Calculated properties

We ran PBEsol on a Zn-on-Sn substitution in Mg9GaSn2 in P4/mmm, No. 123 (1/8 substitution) and found that its substitution energy is 0.74 eV. When a substitutional Sb impurity in rhombohedral Bi in R-3m, No. 166 (1/32 substitution) is calculated with PBEsol (remark: doubtful), the DOS within ~0.4 eV of EF is 0.248 states/eV per atom. When MgGa in P-1, No. 2 is calculated with HSE03, the DOS within ~0.4 eV of EF is 0.281 states/eV per atom. When TiCo2NiSi2 in Pmn21, No. 31 is calculated with MACE-MPA-0 (machine-learned potential), the formation energy is -0.64 eV atom⁻¹.